According to r²SCAN, a (11-20) slab of α-Si3N4 (terminated by half a plane of N, with Si beneath, from the bulk band edges) has a CBM depth below vacuum of 2.88 eV. When Si3N4 (amorphous) is measured, the electron affinity is 2.1 eV. At the r²SCAN+rVV10 level, the (11-1) surface of Bi2O2Se [C2/c] (ending in Se over BiO, from the bulk band edges) shows an ionization potential (IP) of 5.06 eV. In the lab, Bi2O2Se (I4/mmm) shows an ionisation energy of 5.1 eV (n-type, valence band level).